DFT results

Q: What does MS2 give for a v_{Hf}^{0} center in hexagonal MoHfN2 in P-6m2 (supercell of 32 atoms)?
A: The near-Fermi-level density of states (DOS, window half-width ≈ 0.4 eV) is 0.515 states/eV per atom.

Task: estimate the WC result for ZrTaNbMo3C6 in Pm.
Answer: near-Fermi-level density of states (DOS, window half-width ≈ 0.4 eV) 0.418 states/eV per atom